We ran r2SCAN+rVV10 with PBEsol's Born charges and ε∞ on rutile TiO2 with 2 Y for Ti and 2 Cl for O in 8 formula units (lowest arrangement found, stress-free, space group Imma, the ideal rutile cell's axes a ≤ b, single domain at 0 K and fixed strain) (remark: this method missed its lab check; undoped rutile TiO2 comes out much too soft) and found that its ε_r along b between E = −1 and +1 MV/cm is 68.2, its induced polarization ΔP along b at E = 1 MV/cm is 5.95 μC/cm² and its stored energy density at 1 MV/cm along the b axis is 2.90 J/cm³.

When an O atom (bonded to 1 In and 2 Zn; 3.76 Å from the defect) at an O vacancy (charge +2; the missing O was bonded to 2 Ga and 1 Zn; nearest metals Ga at 2.5 Å, Ga at 2.9 Å, Zn at 3.0 Å, Ga at 3.6 Å and In at 3.8 Å) in low-density a-InGaZnO₄ model with ρ = 4.75 g·cm⁻³ is calculated with r2SCAN meta-GGA (remark: not checked against measurements; a learned potential made the glass; without the cell's charged background, about 0.2 eV higher per unit of positive charge; with the core hole its sign may differ), the O 1s XPS binding energy shift (initial-state approximation) referenced to the mean of all O sites in the defect-free film is -0.59 eV and the ΔE_B(O 1s, initial state) with respect to the same site in the defect-free cell is 0.28 eV.

We ran RPBE-D3//r2SCAN+rVV10 on HfCl₄ on clean amorphous HfO₂ (coverage 0.84 per nm², reacted: split into HfCl3 (on Hf and O) and Cl (on Hf), 1 Hf-Cl bond opened) (remark: not checked against measurements; one small patch, and a learned potential made the glass; other products may be lower) and found that its reactive adsorption energy relative to the gas-phase molecule (negative = exothermic) is -3.17 eV.

We ran r2SCAN+rVV10 on vanadium on Mo's site beside O on S's site in free-standing monolayer 2H-MoS2 and found that its favoured charge state q for E_F in the middle of the gap is -1 e.

When the step in which adsorbed MoO₂(CH₃)Br and adsorbed H react to give adsorbed MoO₂Br and adsorbed CH₄ on Mo(111) is calculated with RPBE//rev-vdW-DF2 (remark: this method puts whole depositions too far uphill), the reaction energy relative to isolated adsorbed species, without coadsorbate interactions is -0.33 eV.

When Co:HfO₂ in the non-polar Pbcn phase, with Co on 9.38% of cation sites and compensating V_O on 4.69% of O sites (zero stress, one Hf₂₉Co₃O₆₁ special quasirandom structure (SQS)) is calculated with r2SCAN meta-GGA (remark: not checked against measurements), the relative energy (polar Pca2_1 phase = 0) is 80.3 meV per formula unit.

We ran rev-vdW-DF2 on the Cp-covered Al₃Ta(110) surface terminated by Al (in-plane cell area 1.4 nm²) (remark: not checked against measurements) and found that its average formation energy per adsorbate at a coverage of 0.7 nm⁻², relative to gas-phase CH₄ and H₂ is 4.91 eV, its average formation energy per adsorbate at a coverage of 1.4 nm⁻², relative to gas-phase CH₄ and H₂ is 4.93 eV, its average formation energy per adsorbate at a coverage of 2.2 nm⁻², relative to gas-phase CH₄ and H₂ is 4.99 eV, its average formation energy per adsorbate at a coverage of 2.9 nm⁻², relative to gas-phase CH₄ and H₂ is 5.13 eV, its average formation energy per adsorbate at a coverage of 3.6 nm⁻², relative to gas-phase CH₄ and H₂ is 5.27 eV and its average formation energy per adsorbate at a coverage of 4.3 nm⁻², relative to gas-phase CH₄ and H₂ is 5.46 eV.

When the recoil ejection of Cl from the surface of initially clean W(110) with 1.2 Cl atoms added per nm² (single trajectory, topmost Cl bonded to 3 W atoms of the slab and given 4.43 eV of kinetic energy along the outward normal, 0.85 nm² supercell, T = 0 K) is calculated with r2SCAN molecular dynamics, the maximum attractive force on the departing Cl atom is 2.08 eV/Å, the vertical rise Δz of Cl at maximum force is 0.77 Å, the trajectory angle to the surface normal upon detachment of the chlorine is 5 deg, the lateral translational energy of Cl upon detachment from the surface is 0.00 eV, the instantaneous kinetic energy of the substrate atoms as the Cl breaks clear is 0.05 eV and the largest substrate-atom displacement u_max at the instant the emitted Cl gets clear is 0.13 Å.

We ran ωB97X-D3(BJ) on gaseous GaH3(thf)⁺ (doublet, cation of: trihydrido(tetrahydrofuran)gallium) and found that its shortest Ga–H bond length (central atom to ligand) is 1.529 Å, its longest centre–ligand distance r_max(Ga–H) is 1.658 Å, its Ga–O separation is 1.918 Å, its H-Ga-H bond angle (min.) is 62 deg, its max. bond angle H-Ga-H is 135 deg and its narrowest H–Ga–O angle is 103 deg.

When HF₂⁻ attack on a Si(GeH₃)F₂-GeH₃ cluster representing SiGe with Si–Ge bond rupture in aqueous medium (explicit solvation by 3 further H2O, 1 mol dm⁻³ etchant, by an associative mechanism) is calculated with LC-ωPBE-D3(BJ)/SMD//B3LYP-D4 (remark: this method missed its lab check), the ΔG of the reactant complex vs. separated reactants (25 °C) is 26.9 kJ/mol, the relative Gibbs energy of intermediate 1 (adduct, 25 °C, separated reactants = 0) is 9.9 kJ/mol, the ΔG_TS2 (Si-F bond forming + H transfer, T = 25 °C, relative to the free reactants) is 42.7 kJ/mol, the G_rel of intermediate 2 (adduct, 25 °C, reference: reactants at infinite separation) is 29.2 kJ/mol, the Gibbs free energy change from the isolated reactants to transition state 3 (silicon–germanium bond scission) at 25 °C is 63.6 kJ/mol and the Gibbs free energy of intermediate 3 (bond cleaved, new group on the central atom) relative to the separated reactants at 25 °C is 25.2 kJ/mol.

When the sublimation 1/2 Al2(C5H10N)2H4(s) → AlC5H12N(g) (C5H10N has SMILES C1CC[N-]CC1) (molecular crystal, space group P21/c, 2 formula units per primitive cell) is calculated with r2SCAN+rVV10//rev-vdW-DF2 (remark: the same calculation in rev-vdW-DF2 missed its lab check on differences between like compounds), the vibrationless sublimation energy Δ_subE at 0 K is 179.6 kJ/mol and the ΔH_sub(298 K) is 173.1 kJ/mol.

When decohesion between adjacent (310) planes in Al (Fm3̄m, No. 225) (stepped cleavage surface, 6.31 Å × 7.98 Å surface cell) is calculated with r2SCAN meta-GGA (remark: not checked against measurements), the relaxed work of separation W_sep for the lowest-energy structure found with r2SCAN (both surfaces combined) is 2.34 J m-2.